PBEsol on HSE06 geometries gives a missing Zn atom in indium gallium zinc oxide (space group P2/m) (Ga and Zn ordered in rows, charge -1, spin 1/2, about Cs symmetry, nucleus: O with 3 In at 2.20 to 2.21 Å, with the most spin) (remark: this charge is never the stable one) an isotropic ¹⁷O hyperfine coupling a of -21.7 MHz, an axial ¹⁷O hyperfine coupling b (A∥ = a + 2b) of -69.2 MHz, a quadrupole coupling eQVzz/h of ¹⁷O of -5.52 MHz and a net spin on the atom (in its Voronoi cell) of 0.478 electrons.
r2SCAN predicts that polar Pca2₁ Hf0.5Zr0.5O2 containing Gd on 6.25% of cation sites together with compensating O-site vacancies on 1.56% of O sites ((001) film with εxx = εyy = +1% in the film plane, one quasirandom Hf15Zr15Gd2O63 supercell, monodomain, index 1 for the long axis, index 3 for the polarization direction relative to fluorite) (remark: not checked against measurements) has a piezoelectric constant e33 of -1.63 C/m², a piezoelectric constant e31 of -2.28 C/m², a piezoelectric constant e32 of -1.74 C/m², a piezoelectric constant e15 of -0.42 C/m² and a piezoelectric constant e24 of 0.55 C/m².
HSE06 predicts that RhZn13 (space group C2/m) (r2SCAN structure, axes c < b < a) has a product ρλ of resistivity and mean free path (constant mean free path, from the conductivity's mean over directions) of 16.0 ×10⁻¹⁶ Ω m².
LDA predicts that perovskite-type CaHfO3 ((001)-oriented film under +2% biaxial strain, space group P21/m, pseudocubic axes with a ≤ b, single domain, 0 K, constant strain) (remark: not checked against measurements) has a mean static permittivity of 40.4, a static permittivity normal to the film of 22.1, a static permittivity along a of 33.0, a static permittivity along b of 66.1 and a static permittivity along c of 22.1.
HSE06 on r2SCAN geometries gives a Zn atom (bonded to 4 O; to 5 O without the defect; 2.41 Å from the defect) at an O vacancy holding two H (charge +2; as one H on metal and a hydroxyl; the missing O was bonded to 1 In and 3 Zn; nearest metals Zn at 2.0 Å, Zn at 2.0 Å, In at 2.1 Å, Zn at 2.4 Å and Zn at 3.6 Å) in amorphous mixed oxide of indium, gallium and zinc in the atomic proportions 1:1:2 (remark: such values missed their lab check; a learned potential made the glass) a quadrupole coupling C_Q of ⁶⁷Zn of 27.7 MHz.
B2GP-PLYP-D3(BJ)//ωB97X-D3(BJ) predicts that the gas-phase dissociative electron attachment e⁻ + WO2Me → W(O)Me⁻ + O (remark: not checked against measurements) has a thermochemical threshold energy at 0 K of 6.33 eV.
rev-vdW-DF2 on r2SCAN+rVV10 geometries gives one CH4 molecule in SiO2 (amorphous, low density) (remark: not checked against measurements; the glass is a bond-switching model) a barrier to permeation (highest point of the easiest path through the glass, relative to the free gas, median over 5 cells) of 0.19 eV and a barrier to diffusion (highest point of the easiest path through the glass, relative to the lowest site, median over 5 cells) of 0.52 eV.
r2SCAN+rVV10 gives an unsupported (111) nanosheet comprising 5 cationic layers of m-ZrO2 (P21/c) (surface peroxide formed by adding 1 O to each face of the 49 Å² cell) (remark: not checked against measurements) a mean bond length of O bound to 2 cations (at the surface) of 2.00 Å, a mean Bader charge of O bound to 2 cations (at the surface) of -1.23 e, a mean bond length of O bound to 3 cations (at the surface) of 2.14 Å, a mean Bader charge of O bound to 3 cations (at the surface) of -1.32 e, a mean bond length of O bound to 4 cations (at the surface) of 2.21 Å and a mean Bader charge of O bound to 4 cations (at the surface) of -1.35 e.